Er2Fe3Si5 [P4/mnc] by r2SCAN (remark: 4f moments left out; the magnetic order is undecided) => largest atomic moment 0.80 μB, magnetisation 0.00 T, size of the spin polarisation at Fermi level 0.00 %, lead of parallel spins over the best other order -9 meV per magnetic atom
MnPd5 (131) surface [Cmmm, No. 65] by r2SCAN => surface energy 1.54 J/m²